## aqueous oxidation of the Si-Si bond of SiH3-SiH3 (a cluster model of silicon) by H2O2 with HCl, 3 more explicit waters, c(etchant) = 1 mol/L, etchant preassembled, oxidation in one step
ωB97M-V/C-PCM//B3LYP-D4 results
remark: this method missed its lab check
Gibbs energy of the reactant complex relative to the separated reactants (25 °C): 38.9 kJ/mol
Gibbs energy of the transition state relative to the separated reactants (2 Si-O bonds form, Si-Si breaks, O-O breaks and H transfer, 25 °C): 140.9 kJ/mol
Gibbs energy of the product complex relative to the separated reactants (25 °C): -484.5 kJ/mol

## hydrolytic Si–N scission by the acid H3O⁺(aq) in a Si(OH)3-NH2 cluster representing silicon nitride, 4 added explicit waters, c(etchant) = 1 mol/L, along the associative path
DLPNO-CCSD(T)/CBS//B3LYP-D4 plus ωB97M-V/SMD solvation results
remark: this method missed its lab check
Gibbs energy of the reactant complex relative to the separated reactants (25 °C): -16.2 kJ/mol
Gibbs energy of the first transition state relative to the separated reactants (Si-O forms, 25 °C): -3.6 kJ/mol
Gibbs energy of the first intermediate relative to the separated reactants (adduct, 25 °C): -23.6 kJ/mol
Gibbs energy of the second intermediate relative to the separated reactants (adduct, 25 °C): -3.4 kJ/mol
Gibbs energy of the third transition state relative to the separated reactants (Si-N breaks, 25 °C): 9.9 kJ/mol
Gibbs energy of the product complex relative to the separated reactants (25 °C): -79.6 kJ/mol

## Si–O bond scission in aqueous Si(OSiH3)(OH)2-OSiH3, a molecular model of SiO2, by H2O with the aid of H3PO4, 3 added explicit waters, c(etchant) = 1 mol/L, along the associative path
LC-ωPBE-D3(BJ)/SMD//B3LYP-D4 results
remark: this method missed its lab check
Gibbs energy of the reactant complex relative to the separated reactants (25 °C): 21.7 kJ/mol
Gibbs energy of the first transition state relative to the separated reactants (Si-O forms and H transfer, 25 °C): 65.5 kJ/mol
Gibbs energy of the first intermediate relative to the separated reactants (adduct, 25 °C): 55.9 kJ/mol
Gibbs energy of the second intermediate relative to the separated reactants (adduct, 25 °C): 83.3 kJ/mol
Gibbs energy of the product complex relative to the separated reactants (25 °C): 32.0 kJ/mol

## the aqueous cleavage of the Mo-O bond of MoO2(OH)-OMoO2OH (a cluster model of MoO3) by HO2⁻ (keeping its O-O bond), 3 further explicit waters, etchant at 1 mol/L, a path on which the metal first binds the new group
LC-ωPBE-D3(BJ)/SMD//B3LYP-D4 results
remark: this method missed its lab check; includes the metal's uptake of water; the metal may hold too few waters; forms with a further bridge, which can be much lower, were left out
Gibbs energy of the reactant complex relative to the separated reactants (25 °C): -82.1 kJ/mol
Gibbs energy of the first intermediate relative to the separated reactants (with the bond whole and a new group other than water on the metal, 25 °C): -72.2 kJ/mol
Gibbs energy of the second transition state relative to the separated reactants (H transfer, 25 °C): -57.8 kJ/mol
Gibbs energy of the second intermediate relative to the separated reactants (with the bond whole and a new group other than water on the metal, 25 °C): -99.6 kJ/mol
Gibbs energy of the product complex relative to the separated reactants (25 °C): -73.1 kJ/mol

## the aqueous cleavage of the Si-N bond of Si(NHSiH3)3-NH2 (a cluster model of silicon nitride) by water, 3 further explicit waters, in pure water, associative path
ωB97M-V/C-PCM//B3LYP-D4 results
remark: this method missed its lab check
Gibbs energy of the reactant complex relative to the separated reactants (25 °C): 21.1 kJ/mol
Gibbs energy of the first transition state relative to the separated reactants (Si-O forms, 25 °C): 94.1 kJ/mol
Gibbs energy of the intermediate relative to the separated reactants (adduct, 25 °C): 9.3 kJ/mol
Gibbs energy of the product complex relative to the separated reactants (25 °C): -25.7 kJ/mol

## the aqueous oxidation of the Si-Si bond of Si(GeH3)(SiH3)(OH)-SiH3 (a cluster model of SiGe) by HO2⁻, 3 further explicit waters, etchant at 1 mol/L, multistep oxidation
r²SCAN-D4/SMD//B3LYP-D4 results
remark: this method missed its lab check
Gibbs energy of the reactant complex relative to the separated reactants (25 °C): -22.0 kJ/mol
Gibbs energy of the first transition state relative to the separated reactants (Si-O forms, 25 °C): 16.3 kJ/mol
Gibbs energy of the intermediate relative to the separated reactants (adduct, 25 °C): -8.5 kJ/mol
Gibbs energy of the second transition state relative to the separated reactants (Si-O forms, Si-Si breaks, O-O breaks and H transfer, 25 °C): -16.9 kJ/mol
Gibbs energy of the product complex relative to the separated reactants (25 °C): -524.2 kJ/mol

## aqueous TaO(OH)2-OTaO(OH)2 + H2O2 reaction (Ta–O cleaved, etchant O–O bond preserved, Ta2O5 cluster model), 3 extra explicit H2O, [etchant] = 1 M, incoming ligand coordinates to the metal first
LC-ωPBE-D3(BJ)/SMD//B3LYP-D4 results
remark: this method missed its lab check; includes the metal's uptake of water; the metal may hold too few waters; forms with a further bridge, which can be much lower, were left out
Gibbs energy of the reactant complex relative to the separated reactants (25 °C): -69.6 kJ/mol
Gibbs energy of the first transition state relative to the separated reactants (Ta-O forms, 25 °C): -50.8 kJ/mol
Gibbs energy of the first intermediate relative to the separated reactants (with the bond whole and a new group other than water on the metal, 25 °C): -53.3 kJ/mol
Gibbs energy of the second intermediate relative to the separated reactants (with the bond whole and a new group other than water on the metal, 25 °C): -75.6 kJ/mol
Gibbs energy of the third transition state relative to the separated reactants (Ta-O forms and H transfer, 25 °C): -49.8 kJ/mol
Gibbs energy of the third intermediate relative to the separated reactants (with the bond whole and a new group other than water on the metal, 25 °C): -104.4 kJ/mol

## the aqueous cleavage of the Sn-O bond of Sn(OH)3-OGa(OH)2(H2O) (a cluster model of an oxide of In, Ga, Zn or Sn, such as IGZO or ITO) by acid hydrolysis with H3O⁺, 3 further explicit waters, etchant at 1 mol/L, hydrolysis
r²SCAN-D4/SMD//B3LYP-D4 results
remark: this method missed its lab check; includes the metal's uptake of water; the metal may hold too few waters; forms with a further bridge, which can be much lower, were left out
Gibbs energy of the reactant complex relative to the separated reactants (25 °C): -74.4 kJ/mol
Gibbs energy of the transition state relative to the separated reactants (Sn-O breaks and H transfer, 25 °C): -33.7 kJ/mol
Gibbs energy of the product complex relative to the separated reactants (25 °C): -66.7 kJ/mol

## the aqueous cleavage of the Si-N bond of Si(NH2)3-N(SiH3)2 (a cluster model of silicon nitride) by HO2⁻ (keeping its O-O bond), 3 further explicit waters, etchant at 1 mol/L, associative path
ωB97M-V/C-PCM//B3LYP-D4 results
remark: this method missed its lab check
Gibbs energy of the reactant complex relative to the separated reactants (25 °C): 28.5 kJ/mol
Gibbs energy of the first transition state relative to the separated reactants (Si-O forms, 25 °C): 42.5 kJ/mol
Gibbs energy of the intermediate relative to the separated reactants (adduct, 25 °C): 34.8 kJ/mol
Gibbs energy of the second transition state relative to the separated reactants (Si-N breaks and H transfer, 25 °C): 75.6 kJ/mol
Gibbs energy of the product complex relative to the separated reactants (25 °C): -14.6 kJ/mol

## the aqueous oxidation of the Si-H bond of Si(AsH2)(SiH3)(OH)-H (a cluster model of silicon with arsenic) by peracetic acid, 3 further explicit waters, etchant at 1 mol/L, one-step oxidation
LC-ωPBE-D3(BJ)/SMD//B3LYP-D4 results
remark: this method missed its lab check
Gibbs energy of the reactant complex relative to the separated reactants (25 °C): 16.6 kJ/mol
Gibbs energy of the transition state relative to the separated reactants (Si-O forms, H-O forms, Si-H breaks, O-O breaks and H transfer, 25 °C): 131.5 kJ/mol
Gibbs energy of the product complex relative to the separated reactants (25 °C): -432.5 kJ/mol

## the aqueous cleavage of the Si-O bond of SiF3-OSi(OSiH3)3 (a cluster model of SiO2) by HF2⁻, 3 further explicit waters, etchant at 1 mol/L, associative path
ωB97M-V/SMD//B3LYP-D4 results
remark: this method missed its lab check
Gibbs energy of the reactant complex relative to the separated reactants (25 °C): 23.2 kJ/mol
Gibbs energy of the first intermediate relative to the separated reactants (adduct, 25 °C): -29.7 kJ/mol
Gibbs energy of the second transition state relative to the separated reactants (Si-F forms and H transfer, 25 °C): -13.7 kJ/mol
Gibbs energy of the second intermediate relative to the separated reactants (adduct, 25 °C): -37.1 kJ/mol
Gibbs energy of the third intermediate relative to the separated reactants (adduct, 25 °C): -49.3 kJ/mol
Gibbs energy of the product complex relative to the separated reactants (25 °C): -55.0 kJ/mol

## aqueous cleavage of the Si-C bond of Si(OH)3-CH=CH2 (a cluster model of a low-k film, as made or after a plasma) by HF, 3 added explicit waters, c(etchant) = 1 mol/L, along the associative path
ωB97M-V/C-PCM//B3LYP-D4 results
remark: this method missed its lab check
Gibbs energy of the reactant complex relative to the separated reactants (25 °C): 18.1 kJ/mol
Gibbs energy of the first transition state relative to the separated reactants (Si-F forms and H transfer, 25 °C): 69.8 kJ/mol
Gibbs energy of the intermediate relative to the separated reactants (adduct, 25 °C): 66.3 kJ/mol
Gibbs energy of the second transition state relative to the separated reactants (Si-C breaks and H transfer, 25 °C): 143.1 kJ/mol
Gibbs energy of the product complex relative to the separated reactants (25 °C): -94.1 kJ/mol

## Si–Ge bond cleavage in SiH2(GeH3)-GeH3 (a cluster model of SiGe) by aqueous F⁻ in the presence of NH4⁺, 3 extra explicit H2O, [preassociated etchant] = 1 M, direct route, no adduct
ωB97M-V/C-PCM//B3LYP-D4 results
remark: this method missed its lab check
Gibbs energy of the reactant complex relative to the separated reactants (25 °C): 46.7 kJ/mol
Gibbs energy of the first intermediate relative to the separated reactants (with the bond broken and a new group on the center, 25 °C): 71.4 kJ/mol
Gibbs energy of the second intermediate relative to the separated reactants (with the bond broken and a new group on the center, 25 °C): 68.7 kJ/mol
Gibbs energy of the third transition state relative to the separated reactants (H transfer, 25 °C): 77.5 kJ/mol
Gibbs energy of the product complex relative to the separated reactants (25 °C): -15.3 kJ/mol

## water-induced splitting of the Si–N linkage of SiF3-N(SiH3)2 (a molecular model of silicon nitride) in aqueous media, neat H₂O, associative path, 3 added explicit H₂O
r²SCAN-D4/SMD//B3LYP-D4 results
remark: this method missed its lab check
Gibbs energy of the reactant complex relative to the separated reactants (25 °C): 24.0 kJ/mol
Gibbs energy of the first intermediate relative to the separated reactants (adduct, 25 °C): -1.1 kJ/mol
Gibbs energy of the second transition state relative to the separated reactants (H transfer, 25 °C): 19.4 kJ/mol
Gibbs energy of the second intermediate relative to the separated reactants (adduct, 25 °C): -1.8 kJ/mol
Gibbs energy of the third transition state relative to the separated reactants (Si-N breaks, 25 °C): 5.8 kJ/mol
Gibbs energy of the product complex relative to the separated reactants (25 °C): -27.2 kJ/mol

## reaction of NH2O⁻(aq) with the low-k SiOCH model cluster SiF3-CH3 that cleaves the Si–C bond, 3 added explicit waters, c(etchant) = 1 mol/L, along the associative path
LC-ωPBE-D3(BJ)/SMD//B3LYP-D4 results
remark: this method missed its lab check
Gibbs energy of the reactant complex relative to the separated reactants (25 °C): 31.9 kJ/mol
Gibbs energy of the first transition state relative to the separated reactants (Si-O forms and H transfer, 25 °C): 35.4 kJ/mol
Gibbs energy of the first intermediate relative to the separated reactants (adduct, 25 °C): -55.3 kJ/mol
Gibbs energy of the second transition state relative to the separated reactants (Si-O forms and H transfer, 25 °C): 71.5 kJ/mol
Gibbs energy of the second intermediate relative to the separated reactants (adduct, 25 °C): -20.3 kJ/mol
Gibbs energy of the third transition state relative to the separated reactants (Si-C breaks and H transfer, 25 °C): 54.1 kJ/mol

## the aqueous cleavage of the Si-O bond of Si(OH)3-OSiH3 (a cluster model of SiO2) by water, 1 further explicit water, in pure water, associative path
r²SCAN-D4/SMD//B3LYP-D4 results
remark: this method missed its lab check
Gibbs energy of the reactant complex relative to the separated reactants (25 °C): 9.6 kJ/mol
Gibbs energy of the first transition state relative to the separated reactants (Si-O forms, 25 °C): 95.4 kJ/mol
Gibbs energy of the intermediate relative to the separated reactants (adduct, 25 °C): 85.8 kJ/mol
Gibbs energy of the second transition state relative to the separated reactants (Si-O breaks and 2 H transfers, 25 °C): 100.1 kJ/mol
Gibbs energy of the product complex relative to the separated reactants (25 °C): 24.8 kJ/mol